Calculated properties

compound	space group	system	theory	remark	result
two-layer pseudowollastonite (CaSiO3)	-	vanadium substitutional on silicon (site 1 of 2), 1 in 6	r2SCAN meta-GGA	-	total spin magnetic moment of the cell 1 μB; maximum site-projected spin moment 0.772 μB
V2NbMoTe8	Pmm2	neutral Va_{V} defect (site 2 of 2), 24-atom cell	rVV10	doubtful	total spin magnetic moment of the cell 0.000 μB
BaSnO3	R-3	neutral Ba vacancy, 40-atom cell	DFT-LDA	-	total spin magnetic moment of the cell 2 μB; maximum site-projected spin moment 0.219 μB
L10 CoPt	-	Si_{Co} defect, 1 in 16	HSE06 hybrid DFT	doubtful	total spin magnetic moment of the cell 37.08 μB
rutile TiO2	P42/mnm	Br substituting for O, 1 in 32	r2SCAN meta-GGA	-	total spin magnetic moment of the cell 0.996 μB; maximum site-projected spin moment 0.159 μB
In2SnBr2I2	P-1	neutral Sn_{In} defect, 35-atom cell	DFT-LDA	doubtful	total spin magnetic moment of the cell 0.000 μB; maximum site-projected spin moment 0.000 μB
Zr2TiS6	P-3m1	N_{S} defect (site 2 of 3), 1 in 24	HSE06+D3(BJ)	doubtful	total spin magnetic moment of the cell 0.500 μB; maximum site-projected spin moment 0.141 μB
GeSH2	Cm	neutral V_{H} defect (site 1 of 2), 36-atom cell	EV93	-	total spin magnetic moment of the cell 0.999 μB; maximum site-projected spin moment 0.263 μB